MgCdZnSe2S (C2); r2SCAN (remark: doubtful: it includes the strain energy of another functional's geometry); enthalpy of mixing ΔH_mix from the Imm2 end members MgCdZnS3 and MgCdZnSe3: 7.233 meV/atom
MgCdZnSeS2 (C2, no. 5); HSE06 (remark: doubtful: it includes the strain energy of another functional's geometry); enthalpy of mixing ΔH_mix from the Imm2 end members MgCdZnS3 and MgCdZnSe3: 1.372 meV/atom